Simulation summary

Compound & Symmetry & Case & Theory & Poisson's ratio (Hill average) & Longitudinal speed of sound in a polycrystal [km/s] & Transverse speed of sound in a polycrystal [km/s] & Elastic Debye temperature [K] & observed \\
\hline
C15 Al$_2$Ca & #227 & - & rev-vdW-DF2 & 0.192 & 6.618 & 4.087 & 483.7 & - \\
cubic TiBaO$_3$ & #221 & using the PbTiO$_3$ cell parameters & PBEsol & 0.247 & 7.840 & 4.546 & 655.2 & unstrained TiBaO3 (P4mm): Poisson's ratio 0.34 (296 K), longitudinal speed of sound 5.47 km/s (thickness mode of piezoelectric plate), transverse speed of sound 3.16 km/s (ceramic, poled, 90° cut to poling axis) \\